When interstitial O near the interface of Al2O3 on cation-terminated In0.5Ga0.5As(001) (0.8 Å into the In0.5Ga0.5As from interface 2, the lower cation-terminated (001) face of In0.5Ga0.5As against Al2O3, bonded to 1 As + 1 In at charge 0, bonded to 1 Ga + 2 In at charge -2) is calculated with r2SCAN (remark: one site in one model; one charge is only metastable; the same calculation in HSE06 missed its lab check), the transition level above valence band of In0.5Ga0.5As (0/-2) is 0.56 eV.